Simulation summary

Task: estimate the DFT (r2SCAN) result for a 2D slab of Sn2TaHf2Se10 (C2/m, monoclinic) (2 ML) (remark: doubtful: the cells may differ in a second way, such as a distortion that only some of them made, so their differences needn't come from the stated change).
Answer: N(E) within ~0.2 eV of EF 0.114 states/eV per atom

Task: estimate the DFT (PBEsol) result for a (110)-oriented surface of VCo (Pm-3m, cubic) (6.1 Å thick film).
Answer: N(E) within ~0.2 eV of EF 1.168 states/eV per atom, spin polarisation in the vicinity of the Fermi level 33.79 % and maximum spin magnetic moment on a single atom 1.045 Bohr magnetons

Q: What does DFT (r2SCAN) give for Ru2Al3 (I4/mmm)?
A: The N(E) within ~0.2 eV of EF is 0.240 states/eV per atom.

Q: What does r2SCAN+rVV10 give for a (11-20)-oriented surface of GaSrSi (P-6m2, hexagonal) (10.4 Å thick film)?
A: The N(E) within ~0.2 eV of EF is 0.367 states/eV per atom.

Q: What does DFT (PBEsol) give for a (101)-oriented surface of ZnPt5 (P4/mmm, tetragonal) (10.7 Å thick film) (remark: doubtful)?
A: The N(E) within ~0.2 eV of EF is 1.220 states/eV per atom.

Task: estimate the hybrid DFT (HSE06) result for L12 Rh3Ta.
Answer: N(E) within ~0.2 eV of EF 0.341 states/eV per atom and average Fermi velocity 6.986 10⁵ m/s

Task: estimate the r2SCAN-L result for a (100)-oriented surface of Al2Zn2Mg7 (C2/m, monoclinic) (10.6 Å thick film).
Answer: N(E) within ~0.2 eV of EF 0.425 states/eV per atom

Task: estimate the vdW-DF-C09 result for a (100)-oriented surface of AgPt5 (Cmmm, orthorhombic) (7.9 Å thick film).
Answer: N(E) within ~0.2 eV of EF 1.373 states/eV per atom

Q: What does r2SCAN+rVV10 give for CoAg3Cu2 (C2/m)?
A: The N(E) within ~0.2 eV of EF is 0.344 states/eV per atom, the spin polarisation in the vicinity of the Fermi level is -23.14 % and the maximum spin magnetic moment on a single atom is 1.948 Bohr magnetons.

Task: estimate the r2SCAN+SOC result for a (001)-oriented surface of Y2LaMg2 (Cmcm, orthorhombic) (11.0 Å thick film).
Answer: N(E) within ~0.2 eV of EF 1.258 states/eV per atom

Task: estimate the HSE03 result for a (11-20) film of Ba2AgSi (about 9 Å thick (on the ordered crystal's own axes), with Au for the outermost Ag) (remark: doubtful: a missing or small moment may come from starting with too little spin, or none).
Answer: N(E) within ~0.2 eV of EF 0.551 states/eV per atom

Q: What does DFT (LDA) give for Ga4InAsSb4 (R3m, rhombohedral)?
A: The N(E) within ~0.2 eV of EF is 0.046 states/eV per atom.

Q: What does DFT (PBEsol) give for a (101) film of PtTe (about 14 Å thick)?
A: The N(E) within ~0.2 eV of EF is 0.112 states/eV per atom.

Q: What does DFT (r2SCAN) give for NbW2S5Te (Cm)?
A: The N(E) within ~0.2 eV of EF is 0.327 states/eV per atom.

Task: estimate the r2SCAN+SOC result for Nb5Se4 (I4/m, tetragonal).
Answer: N(E) within ~0.2 eV of EF 0.512 states/eV per atom

Q: What does DFT (PBEsol) give for Mo2WTaC4 (P3m1, trigonal)?
A: The N(E) within ~0.2 eV of EF is 0.339 states/eV per atom, the GH is 226.3 GPa, the modulus of elasticity (Hill average) is 562.4 GPa, the stiffness matrix element C11 is 613.2 GPa, the stiffness matrix element C12 is 249.0 GPa and the stiffness matrix element C13 is 171.2 GPa.

Task: estimate the DFT (LDA) result for a (10-10)-oriented surface of Au2Nb (P6/mmm, hexagonal) (4.0 Å thick film).
Answer: N(E) within ~0.2 eV of EF 1.284 states/eV per atom

Task: estimate the r2SCAN+SOC result for a (110)-oriented surface of Zn2PtZr (F-43m, cubic) (6.7 Å thick film).
Answer: N(E) within ~0.2 eV of EF 0.712 states/eV per atom

Q: What does rVV10 give for a 2D slab of Ni2PTe2 (P63/mmc, hexagonal) (2 ML)?
A: The N(E) within ~0.2 eV of EF is 0.616 states/eV per atom.

Q: What does hybrid DFT (HSE06) give for a (100)-oriented surface of ZnPd6Si (I4/mmm, tetragonal) (4.0 Å thick film) (remark: doubtful)?
A: The N(E) within ~0.2 eV of EF is 0.284 states/eV per atom.

Q: What does hybrid DFT (HSE06) give for AlZnLa (Imm2, orthorhombic)?
A: The N(E) within ~0.2 eV of EF is 0.367 states/eV per atom.

Task: estimate the r2SCAN+D3(BJ)-ATM+SOC result for In3Ga2PSb4 (R3m).
Answer: N(E) within ~0.2 eV of EF 0.058 states/eV per atom

Q: What does hybrid DFT (HSE06) give for CaRhSiN (P4/nmm)?
A: The N(E) within ~0.2 eV of EF is 0.121 states/eV per atom.

Q: What does TM give for ZnNi2Sc (P4/mmm, tetragonal)?
A: The N(E) within ~0.2 eV of EF is 0.428 states/eV per atom.